Calculated properties

Within HSEsol, Li incorporated on the Ga sublattice adjacent to S incorporated on the N sublattice (Li_Ga–S_N) in wurtzite gallium nitride [P6₃mc] (ground-state configuration in each charge state) (remark: not checked against measurements) is found to have a min eig(P_ij), elastic dipole tensor, q = -1, E_F − E_VBM = 0 (positive for expansion) of 12.0 eV, an elastic dipole tensor, middle principal component, q = -1, E_F at VBM, positive if the defect expands the lattice of 12.9 eV and a maximum eigenvalue of the elastic dipole tensor P_ij for q = -1 and E_F = E_VBM (positive = expansive) of 15.9 eV. Ga incorporated on the Al sublattice adjacent to Si incorporated on the Al sublattice (Ga_Al–Si_Al) in theta-alumina (ground-state configuration in each charge state) was studied in DFT-HSE06 (remark: not checked against measurements), where its min eig(P_ij), elastic dipole tensor, q = -1, E_F − E_VBM = 0 (positive for expansion) equals -1.1 eV, its elastic dipole tensor, middle principal component, q = -1, E_F at VBM, positive if the defect expands the lattice equals 10.9 eV and its maximum eigenvalue of the elastic dipole tensor P_ij for q = -1 and E_F = E_VBM (positive = expansive) equals 14.0 eV. Within DFT-PBEsol, Pd at an interstitial site (Pdᵢ) in ZB gallium arsenide (in the most stable geometry along its diffusion pathway) (remark: a rival form or path lies close; the same calculation in r2SCAN missed its lab check) is found to have a lowest principal value of the force dipole tensor at defect charge q = 0 (positive when it dilates the crystal) of 5.0 eV, a middle principal value of the elastic dipole tensor P_ij at q = 0 (positive = expands the crystal) of 6.5 eV and a largest eigenvalue of the defect force-dipole tensor at charge 0 (positive when the defect expands the lattice) of 6.5 eV. Within DFT-r2SCAN, Lu incorporated on the Hf sublattice adjacent to Nb incorporated on the Hf sublattice (Lu_Hf–Nb_Hf) in m-hafnium oxide (ground-state configuration in each charge state) (remark: not checked against measurements) is found to have a lowest principal value of the force dipole tensor at defect charge q = 0 (positive when it dilates the crystal) of -0.1 eV, a middle principal value of the elastic dipole tensor P_ij at q = 0 (positive = expands the crystal) of 1.6 eV and a largest eigenvalue of the defect force-dipole tensor at charge 0 (positive when the defect expands the lattice) of 3.8 eV. Within DFT-HSE06, Sn incorporated on the Si sublattice adjacent to Li at an interstitial site (Sn_Si–Liᵢ) in quartz (silica) [P3₂21] (ground-state configuration in each charge state) (remark: not checked against measurements) is found to have a min eig(P_ij), elastic dipole tensor, q = +1, E_F − E_VBM = 0 (positive for expansion) of 0.7 eV, an elastic dipole tensor, middle principal component, q = +1, E_F at VBM, positive if the defect expands the lattice of 0.7 eV and a maximum eigenvalue of the elastic dipole tensor P_ij for q = +1 and E_F = E_VBM (positive = expansive) of 7.8 eV. Within DD-r2SCAN, O incorporated on the C sublattice adjacent to S incorporated on the C sublattice (O_C–S_C) in 4H-silicon carbide [P6₃mc] (ground-state configuration in each charge state) (remark: not checked against measurements) is found to have a min eig(P_ij), elastic dipole tensor, q = +2, E_F − E_VBM = 0 (positive for expansion) of 2.3 eV, an elastic dipole tensor, middle principal component, q = +2, E_F at VBM, positive if the defect expands the lattice of 11.6 eV and a maximum eigenvalue of the elastic dipole tensor P_ij for q = +2 and E_F = E_VBM (positive = expansive) of 32.2 eV. Within DFT-r2SCAN, F incorporated on the O sublattice adjacent to Y incorporated on the Zr sublattice (F_O–Y_Zr) in HZO [Pc] (ordered alloy, ground-state structure in each charge state) (remark: not checked against measurements) is found to have a lowest principal value of the force dipole tensor at defect charge q = 0 (positive when it dilates the crystal) of 5.3 eV, a middle principal value of the elastic dipole tensor P_ij at q = 0 (positive = expands the crystal) of 7.7 eV and a largest eigenvalue of the defect force-dipole tensor at charge 0 (positive when the defect expands the lattice) of 11.5 eV. Within DD-r2SCAN, a substitutional Au atom adjacent to Mn at an interstitial site (Au_Si–Mnᵢ) in diamond cubic silicon [Fd-3m] (ground-state configuration in each charge state) is found to have a lowest principal value of the force dipole tensor at defect charge q = 0 (positive when it dilates the crystal) of 1.6 eV, a middle principal value of the elastic dipole tensor P_ij at q = 0 (positive = expands the crystal) of 8.6 eV and a largest eigenvalue of the defect force-dipole tensor at charge 0 (positive when the defect expands the lattice) of 10.5 eV. C on N's site next to S on N's site in wurtzite AlN [P63mc] (in its lowest form at each charge) was studied in DD-r2SCAN (remark: not checked against measurements), where its min eig(P_ij), elastic dipole tensor, q = +1, E_F − E_VBM = 0 (positive for expansion) equals 16.8 eV, its elastic dipole tensor, middle principal component, q = +1, E_F at VBM, positive if the defect expands the lattice equals 20.9 eV and its maximum eigenvalue of the elastic dipole tensor P_ij for q = +1 and E_F = E_VBM (positive = expansive) equals 25.8 eV. Ge incorporated on the Ga sublattice adjacent to Zn incorporated on the Ga sublattice (Ge_Ga–Zn_Ga) in monoclinic gallium oxide (ground-state configuration in each charge state) was studied in DFT-HSE06 (remark: the supercell may bias an open shell's anisotropy; not checked against measurements), where its min eig(P_ij), elastic dipole tensor, q = +1, E_F − E_VBM = 0 (positive for expansion) equals 0.1 eV, its elastic dipole tensor, middle principal component, q = +1, E_F at VBM, positive if the defect expands the lattice equals 3.7 eV and its maximum eigenvalue of the elastic dipole tensor P_ij for q = +1 and E_F = E_VBM (positive = expansive) equals 5.8 eV. Zr on La's site next to interstitial H in hexagonal La2O3 [P-3m1] (in its lowest form at each charge) was studied in DFT-HSE06 (remark: not checked against measurements), where its lowest principal value of the force dipole tensor at defect charge q = 0 (positive when it dilates the crystal) equals -2.2 eV, its middle principal value of the elastic dipole tensor P_ij at q = 0 (positive = expands the crystal) equals 0.6 eV and its largest eigenvalue of the defect force-dipole tensor at charge 0 (positive when the defect expands the lattice) equals 4.6 eV. Interstitial Mo in Si2N2O [Cmc21] (in the lowest form on its migration path) was studied in DFT-r2SCAN (remark: a rival form or path lies close; the supercell may bias an open shell's anisotropy; not checked against measurements), where its min eig(P_ij), elastic dipole tensor, q = +2, E_F − E_VBM = 0 (positive for expansion) equals -7.9 eV, its elastic dipole tensor, middle principal component, q = +2, E_F at VBM, positive if the defect expands the lattice equals -2.3 eV and its maximum eigenvalue of the elastic dipole tensor P_ij for q = +2 and E_F = E_VBM (positive = expansive) equals 3.4 eV.